Simulation summary

Calculations on AlP (F-43m) with S on 3.12% of the P sites (7.6×10²⁰ cm⁻³) (periodic array of neutral dopants, at the undoped r2SCAN lattice, no spin-orbit coupling) with DFT (r2SCAN) (remark: not checked against measurements) yield a ΔEC on doping, lowest sublevel of the split edge of -0.115 eV, a fraction of conduction-band-edge spectral weight in the lowest of the split levels of 32 %, a shift with doping of the next-to-lowest level of the split conduction band minimum (CBM) of -0.007 eV and a spectral weight of the second-lowest sublevel of the split CBM of 67 %. Calculations on an O atom (bonded to 1 In and 2 Ga; to 1 In and 3 Ga without the defect; 2.76 Å from the defect) at interstitial H (charge +1; as a hydroxyl; nearest metals Ga at 2.3 Å, Ga at 2.5 Å, Ga at 2.5 Å, Ga at 2.9 Å and Zn at 3.0 Å) in amorphous In-Ga-Zn oxide (In:Ga:Zn = 2:3:1) with HSE06 on r2SCAN geometries (remark: such values missed their lab check; a learned potential made the glass; includes a lasting rearrangement of the glass) yield a ¹⁷O NMR quadrupolar coupling parameter C_Q of 6.16 MHz. Calculations on a C atom (in C8H23OSb2Si2; bonded to 3 H and C) of the adsorbed product of the step O-Sb(OEt)2* + Sb(SiMe3)3 → O-Sb(OEt)(Sb(SiMe3)2)* + SiMe3(OEt) (earlier: Sb(OEt)3 binds at O-H and loses OEt as EtOH) on α-cristobalite SiO₂(101) slab with single (Q3) silanols at a coverage of 4.9 nm⁻² (coverage 0.61 per nm²) with PBEsol ΔSCF on r2SCAN+rVV10 geometries (remark: its lab check passed, but had no case like this; the product may have lower forms; less sure, as electrons probably drifted into a level that the hole pulls down) yield a BE(C 1s) relative to E_vac of the surface prior to adsorption (single-line experimental calibration) of 290.28 eV. Calculations on Cd interstitial migration in CZr (space group Fm-3m) with PBEsol on r2SCAN geometries (remark: not checked against measurements) yield a barrier to long-range 3D migration of 3.33 eV, a formation energy of the highest transition state for Cd migration, referenced to bulk Cd of 10.89 eV, an energy of the true interstitial relative to the lowest-energy configuration, in which it occupies a host site of 2.21 eV and an activation energy for migration as a true interstitial, with no stop on a host atom's site of 1.12 eV. With harmonic transition-state theory on rev-vdW-DF2, we obtain for the reaction AlH(CH3)2* → Al(CH3)2* + H* on Al-terminated γ-TiAl(110) precovered with 8.8 Cl per nm² (1.37 nm² cell) (remark: this method missed its lab check on clean surfaces' barriers; the surface itself rearranges; the layer rearranges into a lower form than its reference; an adsorbed state may be short-lived; the layer has a lower arrangement that the search missed; counts from the reactant's rearranged layer; the top may be too high, as its layer is in a higher form than the reactant's; the search may have missed a lower arrangement of the layer; may include a further rebuilding of the surface; the layer is metastable) a lg(k_rev/s⁻¹) at 300 °C, site-normalised, unit coverages of 6.6. With RPBE on r2SCAN geometries, we obtain for the recoil ejection of HCl from the surface of m-HfO₂(-111) + 10.7 HCl nm⁻² (added to the bare surface) (kick along the outward normal to the group HCl as a whole, which has no covalent bonds to the surface and whose Cl lies 2.95 Å below the highest atom, 1.31 nm² cell at 0 K) (remark: not checked against measurements) an energy to remove a neutral HCl fragment to infinity without any relaxation of 0.09 eV. With DFT (PBEsol), we obtain for a single ruthenium adatom on the (111) surface of iridium with quarter-monolayer chlorine coverage (remark: the same calculation in r2SCAN+rVV10 missed its lab check on metal adatoms; the adatom is metastable, as it's lower once it enters or rearranges the surface; the added element's arrangement is assumed) an Eb of the adatom relative to the free atom (negative = bound) of -6.754 eV. Calculations on the band of the bend of OH bonded to Ga and In (one mode per cell) at the reacting site before the step O-H* + O-Si(SiCl3)Cl2* → (O)2Si(SiCl3)Cl* + HCl (earlier: Si2Cl6 binds at O-H and loses Cl as HCl; SiCl3 = trichlorosilyl) on amorphous InGaZnO₄ slab bearing 6.9 OH per square nanometer of surface (1.2 nm² cell) with rev-vdW-DF2 (remark: not checked against measurements; one small patch, and a learned potential made the glass) yield an integrated IR absorption intensity per cell, polarised along the surface normal of 1.2 km/mol. With DFT (r2SCAN), we obtain for an O atom (neighbours Zn at 1.93 Å (which has 4 O), Zn at 1.98 Å (4 O), Zn at 1.99 Å (4 O), In at 2.39 Å (5 O); 2.51 Å from the defect) at interstitial H (charge -1; as H on metal; nearest metals In at 1.8 Å, In at 2.1 Å, Zn at 2.2 Å, Zn at 2.4 Å and Zn at 3.2 Å) in amorphous InGaZnO_x (In/Ga/Zn molar ratio 1/1/4) (remark: such values missed their lab check; a learned potential made the glass; usually not the lowest form at this charge) a ¹⁷O NMR quadrupolar coupling parameter C_Q of -1.88 MHz and an EFG asymmetry parameter η of 0.32. Calculations on an O atom (bonded to 4 In at 2.12 to 2.35 Å) in a-In₂O₃ (defect-free, quenched sample 7) with HSE06 on r2SCAN geometries (remark: such values missed their lab check; a learned potential made the glass) yield a ¹⁷O NMR quadrupolar coupling parameter C_Q of 1.15 MHz. With r2SCAN ΔSCF on r2SCAN+rVV10 geometries, we obtain for a C atom (bonded to H and 2 C, and to 3 Mo of the surface) of intact adsorbed Ru(EtCp)2 on bare Mo(110) (coverage 0.89 per nm²) (remark: its lab check passed, but had no case like this; partly dissociated, with a bond stretched by over 18%) an EB(C 1s) (EF = 0, calibrated to one experimental line) of 284.44 eV. With LDA on r2SCAN+rVV10 geometries, we obtain for the Cu(001)/P4mm-PbTiO₃(001)/Cu(001) junction in short circuit (16 cation planes thick, ending in TiO2 below and PbO above, fcc Cu strained to fit the film, abrupt single-domain model, polarized toward the top interface) (remark: not checked against measurements; the electrode is strained by up to 8.7%; a band edge is near the Fermi level in r2SCAN+rVV10, so carriers may spill into the film) an out-of-plane electric field in the film (negative when opposite to the polarization) of -2.2 MV/cm.